Computed values

Q: What does RPBE at r2SCAN's lattice give for a silicon–fluorine defect pair (Si(C)–F(i)) in 4H-silicon carbide (4H, q = +1, Cs symmetry)?
A: The interatomic distance d_F–Si from the defect F, averaged over 2 adjacent Si atoms is 1.680 Å and the defect bond length d_Si-F (shortest) is 1.668 Å.